Computed values

Compound & Space group & Functional & Result \\
\hline
TaIr3 & I4/mmm & OFR2 & average DOS within approximately ±0.2 eV of the Fermi level 0.547 states/eV per atom; E − E(Pm-3m) 73.35 meV atom⁻¹ \\
Ge2CdBi2 & I4/mmm & DFT-r2SCAN & average DOS within approximately ±0.2 eV of the Fermi level 0.428 states/eV per atom \\